DFT results

Compound  System  Functional  Remark  Result
the bcc Mo(110) / 12.5 B atoms per nm² / bcc Mo(110) junction  listed from the bottom up, close-packed rows parallel  r2SCAN + Landauer transport  this method missed its lab check on sharp joins of pure metals; an idealized interface  area-specific resistance 1.81 fΩ m²; ⟨R⟩, average electron reflection probability 67.6 %; Landauer conductance per unit area 0.3745 ×10¹⁵ S/m²
Σ51 (1 1 10)[1-10] symmetric tilt grain boundary in bcc Ta  -  PBEsol + spin-orbit coupling + Landauer transport  the same calculation in r2SCAN missed its lab check  area-specific resistance 0.555 fΩ m²; ⟨R⟩, average electron reflection probability 50.0 %; Landauer conductance per unit area 0.9019 ×10¹⁵ S/m²
the hcp Ru(0001) / about 4 Å of melt-quenched TiO / hcp Ru(0001) junction  mean of 3 small samples, listed from the bottom up, close-packed rows parallel  r2SCAN + Landauer transport  this method missed its lab check on sharp joins of pure metals; a learned potential made the glass  area-specific resistance 5.11 fΩ m²
the fcc Cu(001) / 7 Cl atoms per nm² / fcc Cu(001) junction  listed from the bottom up, close-packed rows parallel  r2SCAN + Landauer transport  this method missed its lab check on sharp joins of pure metals; an idealized interface  area-specific resistance 3.34 fΩ m²; ⟨R⟩, average electron reflection probability 78.8 %; Landauer conductance per unit area 0.2360 ×10¹⁵ S/m²
Rh (fcc) GB Σ9 (111)/(-1-15) (asymmetric tilt about [1-10])  -  PBEsol + Landauer transport  the same calculation in r2SCAN missed its lab check  area-specific resistance 0.361 fΩ m²; mean reflection coefficient for electrons arriving from the (111) grain 43.2 %; mean reflection coefficient for electrons arriving from the (-1-15) grain 47.0 %; Landauer conductance per unit area 1.249 ×10¹⁵ S/m²
Si-terminated fluorite NiSi2(111) / 7 atomic planes of Ta-terminated rock-salt TaN(111) / Si-terminated fluorite NiSi2(111) junction  stack listed bottom to top, 3:4:3 surface unit cells, maximum strain 3%, twist between close-packed rows of successive crystals 30° then 30°, leads aligned  LAK + Landauer transport  the same calculation in r2SCAN missed its lab check on sharp joins of pure metals; an idealized interface  area-specific resistance 5.44 fΩ m²; ⟨R⟩, average electron reflection probability 77.0 %; Landauer conductance per unit area 0.1415 ×10¹⁵ S/m²
Ir (fcc) GB Σ9 (5 5 11)/(1 1 13) (asymmetric tilt about [1-10])  -  LAK + Landauer transport  the same calculation in r2SCAN missed its lab check  area-specific resistance 0.587 fΩ m²; mean reflection coefficient for electrons arriving from the (5 5 11) grain 53.6 %; mean reflection coefficient for electrons arriving from the (1 1 13) grain 54.0 %; Landauer conductance per unit area 0.9156 ×10¹⁵ S/m²
Co substituting for Si at the asymmetric 61.9° grain boundary (1 -5 5)/(-7 -1 1) (Σ17) in fluorite CoSi2  lowest-energy configuration found, 7.93 antisites/nm²  LAK + Landauer transport  the same calculation in r2SCAN missed its lab check on pure metals' clean boundaries; a lower structure may exist; without spin, though a magnetic state lies lower; may not be converged  area-specific resistance 3.52 fΩ m²; mean reflection coefficient for electrons arriving from the (1 -5 5) grain 73.7 %; mean reflection coefficient for electrons arriving from the (-7 -1 1) grain 73.4 %; Landauer conductance per unit area 0.2090 ×10¹⁵ S/m²
asymmetric 105° grain boundary (-1 -7 0)/(0 0 1) in C49 ZrSi2  -  PBEsol + Landauer transport  the same calculation in r2SCAN missed its lab check on pure metals' clean boundaries; may not be converged  area-specific resistance 4.16 fΩ m²; mean reflection coefficient for electrons arriving from the (-1 -7 0) grain 48.8 %; mean reflection coefficient for electrons arriving from the (0 0 1) grain 64.4 %; Landauer conductance per unit area 0.1360 ×10¹⁵ S/m²
Σ29 (423)[11-2] symmetric tilt grain boundary in CsCl-type RuAl  -  r2SCAN + Landauer transport  this method missed its lab check on pure metals' clean boundaries  area-specific resistance 1.07 fΩ m²; ⟨R⟩, average electron reflection probability 59.7 %; Landauer conductance per unit area 0.5561 ×10¹⁵ S/m²
the Σ57 (445)[1-10] symmetric tilt grain boundary in CsCl-type NiAl  -  PBEsol + Landauer transport  the same calculation in r2SCAN missed its lab check on pure metals' clean boundaries  area-specific resistance 0.634 fΩ m²; ⟨R⟩, average electron reflection probability 40.6 %; Landauer conductance per unit area 0.6407 ×10¹⁵ S/m²
rock-salt TiN(001) / Al-terminated θ-CuAl2(110) junction  stacking from bottom to top, 12:5 coincidence cell, strain ≤ 2.2%, close-packed rows rotated by 16° from one crystal to the next  r2SCAN + Landauer transport  this method missed its lab check on sharp joins of pure metals; an idealized interface; may not be converged; a lower structure may exist  area-specific resistance 2.01 fΩ m²; average reflection probability for electrons incident from the lower TiN 70.5 %; average electron reflection probability on incidence from the upper CuAl2 63.0 %; Landauer conductance per unit area 0.3327 ×10¹⁵ S/m²
N-terminated rock-salt TaN(111) / C11b MoSi2(110) junction  stacking from bottom to top, 7:3 coincidence cell, strain ≤ 2.6%, close-packed rows rotated by 19° from one crystal to the next  PBEsol + spin-orbit coupling + Landauer transport  the same calculation in r2SCAN missed its lab check on sharp joins of pure metals; an idealized interface; sensitive to the cell, as the crystal has few channels  area-specific resistance 20.6 fΩ m²; average reflection probability for electrons incident from the lower TaN 97.4 %; average electron reflection probability on incidence from the upper MoSi2 67.7 %; Landauer conductance per unit area 0.04015 ×10¹⁵ S/m²
Σ5 (001) twist grain boundary in C11b WSi2  -  PBEsol + Landauer transport  the same calculation in r2SCAN missed its lab check on pure metals' clean boundaries; a lower structure may exist; sensitive to the cell, as the crystal has few channels  area-specific resistance 18.0 fΩ m²; ⟨R⟩, average electron reflection probability 72.9 %; Landauer conductance per unit area 0.04056 ×10¹⁵ S/m²
the (30-34) twin boundary in WC-type MoP  -  LAK + Landauer transport  the same calculation in r2SCAN missed its lab check on pure metals' clean boundaries  area-specific resistance 2.49 fΩ m²; ⟨R⟩, average electron reflection probability 63.2 %; Landauer conductance per unit area 0.2538 ×10¹⁵ S/m²
(21-32) twinning boundary in the AlB2-type phase of TiB2  -  LAK + Landauer transport  the same calculation in r2SCAN missed its lab check on pure metals' clean boundaries  area-specific resistance 3.12 fΩ m²; ⟨R⟩, average electron reflection probability 52.0 %; Landauer conductance per unit area 0.1666 ×10¹⁵ S/m²
heterophase boundary joining fcc Cu(111) to C11b-structured Re2Al(103)  stacking from bottom to top, 18:5 coincidence cell, strain ≤ 1.5%, close-packed rows rotated by 3° from one crystal to the next  LAK + Landauer transport  the same calculation in r2SCAN missed its lab check on sharp joins of pure metals; an idealized interface  area-specific resistance 1.50 fΩ m²; average electron reflection coefficient, incident from the bottom Cu 67.9 %; average electron reflection probability on incidence from the upper Re2Al 39.5 %; Landauer conductance per unit area 0.3570 ×10¹⁵ S/m²
(110) twinning boundary in the MnP-type phase of NiSi  -  r2SCAN + Landauer transport  this method missed its lab check on pure metals' clean boundaries  area-specific resistance 1.17 fΩ m²; ⟨R⟩, average electron reflection probability 41.4 %; Landauer conductance per unit area 0.3545 ×10¹⁵ S/m²
Si-terminated fluorite CoSi2(111) / about 10 Å of melt-quenched TaN / Si-terminated fluorite CoSi2(111) junction  minimum energy among 3 small samples, stack listed from the bottom, parallel close-packed rows, electrodes aligned with each other  r2SCAN + Landauer transport  this method missed its lab check on sharp joins of pure metals; a learned potential made the glass  area-specific resistance 4.63 fΩ m²; ⟨R⟩, average electron reflection probability 79.2 %; Landauer conductance per unit area 0.1711 ×10¹⁵ S/m²
bcc Mo(110) / 7 atomic planes of Ta-terminated WC-type TaN(0001) / bcc Mo(110) junction  stack given from the bottom up, 15/14/15 in-plane cell matching, maximum strain 0.9%, parallel close-packed rows  r2SCAN + Landauer transport  this method missed its lab check on sharp joins of pure metals; an idealized interface  area-specific resistance 41.6 fΩ m²; ⟨R⟩, average electron reflection probability 98.0 %; Landauer conductance per unit area 0.02353 ×10¹⁵ S/m²
(110) bcc Ta/(0001) hcp Ru heterojunction  stacking from bottom to top, 9:11 coincidence cell, strain ≤ 0.1%, close-packed rows rotated by 5° from one crystal to the next  PBEsol + Landauer transport  the same calculation in r2SCAN missed its lab check; an idealized interface  area-specific resistance 0.729 fΩ m²; average electron reflection coefficient, incident from the bottom Ta 56.6 %; mean electron reflection probability for incidence from the upper Ru 54.7 %; Landauer conductance per unit area 0.7628 ×10¹⁵ S/m²
hcp Ru(0001) / 4 atomic planes of bcc Ta(110) / CsCl-type NiAl(110) junction  layers named in order from the bottom, domain matching 15:12:8 in surface cells, strain within 2.5%, close-packed rows offset in azimuth by 4° then 4° relative to the preceding layer  r2SCAN + Landauer transport  this method missed its lab check on sharp joins of pure metals; an idealized interface  area-specific resistance 2.05 fΩ m²; average electron reflection coefficient, incident from the bottom Ru 79.3 %; average electron reflection probability on incidence from the upper NiAl 65.6 %; Landauer conductance per unit area 0.3542 ×10¹⁵ S/m²
CsCl-type NiAl(110) / about 10 Å of melt-quenched TaN / CsCl-type NiAl(110) junction  lowest total energy among 3 small samples, stack order bottom → top, close-packed rows aligned parallel  r2SCAN + Landauer transport  this method missed its lab check on sharp joins of pure metals; a learned potential made the glass  area-specific resistance 3.60 fΩ m²; ⟨R⟩, average electron reflection probability 78.8 %; Landauer conductance per unit area 0.2190 ×10¹⁵ S/m²
Σ7 (41-50)[0001] symmetric tilt grain boundary in hcp Ru  -  r2SCAN + Landauer transport  this method missed its lab check  area-specific resistance 0.777 fΩ m²; ⟨R⟩, average electron reflection probability 52.9 %; Landauer conductance per unit area 0.6806 ×10¹⁵ S/m²
C11b MoSi2(110)/H/C11b MoSi2(110) junction with 7.1 H atoms/nm²  bottom-to-top order, close-packed directions parallel  r2SCAN + Landauer transport  this method missed its lab check on sharp joins of pure metals; an idealized interface; sensitive to the cell, as the crystal has few channels; a lower structure may exist  area-specific resistance 13.7 fΩ m²; ⟨R⟩, average electron reflection probability 60.8 %; Landauer conductance per unit area 0.04425 ×10¹⁵ S/m²
78° asymmetric boundary joining the (-7 -4 5) and (-8 -1 -5) faces of two theta-CuAl2 grains  -  r2SCAN + Landauer transport  this method missed its lab check on pure metals' clean boundaries  area-specific resistance 0.947 fΩ m²; mean reflection coefficient for electrons arriving from the (-7 -4 5) grain 47.9 %; mean reflection coefficient for electrons arriving from the (-8 -1 -5) grain 47.3 %; Landauer conductance per unit area 0.5022 ×10¹⁵ S/m²
CsCl-type RuAl(110) / about 10 Å of melt-quenched Ti3SiN4 / CsCl-type RuAl(110) junction  3-sample average of small cells, stacking order bottom to top, parallel close-packed rows  r2SCAN + Landauer transport  this method missed its lab check on sharp joins of pure metals; a learned potential made the glass  area-specific resistance 10.1 fΩ m²
fcc rhodium(001) / fcc iridium(001)  layers bottom-up, max. strain 0.6%, close-packed directions parallel  r2SCAN + Landauer transport  this method missed its lab check; an idealized interface  area-specific resistance 0.0678 fΩ m²; average electron reflection coefficient, incident from the bottom Rh 18.3 %; mean electron reflection probability for incidence from the upper Ir 7.48 %; Landauer conductance per unit area 1.904 ×10¹⁵ S/m²
bcc W(110) / 4 atomic planes of hcp Ti(0001) / hcp Ru(0001) junction  layers named in order from the bottom, domain matching 10:9:12 in surface cells, strain within 3.8%, close-packed rows offset in azimuth by 0° then 29° relative to the preceding layer  LAK + Landauer transport  the same calculation in r2SCAN missed its lab check on sharp joins of pure metals; an idealized interface  area-specific resistance 3.80 fΩ m²; average electron reflection coefficient, incident from the bottom W 69.5 %; mean electron reflection probability for incidence from the upper Ru 88.1 %; Landauer conductance per unit area 0.2074 ×10¹⁵ S/m²
Σ3 (112)[1-10] symmetric tilt grain boundary in L12 Al3Sc  -  LAK + Landauer transport  the same calculation in r2SCAN missed its lab check on pure metals' clean boundaries  area-specific resistance 1.77 fΩ m²; ⟨R⟩, average electron reflection probability 49.9 %; Landauer conductance per unit area 0.2812 ×10¹⁵ S/m²
asymmetric 35.4° grain boundary (1 -4 1)/(-11 -4 5) (Σ27) in fcc Al  -  r2SCAN + Landauer transport  this method missed its lab check; a form of nearly equal energy has another resistance  area-specific resistance 0.380 fΩ m²; mean reflection coefficient for electrons arriving from the (1 -4 1) grain 36.1 %; mean reflection coefficient for electrons arriving from the (-11 -4 5) grain 34.5 %; Landauer conductance per unit area 0.9295 ×10¹⁵ S/m²
hcp Re (10-12)[1-210] symmetric tilt boundary  -  r2SCAN + Landauer transport  this method missed its lab check  area-specific resistance 0.628 fΩ m²; ⟨R⟩, average electron reflection probability 45.3 %; Landauer conductance per unit area 0.7217 ×10¹⁵ S/m²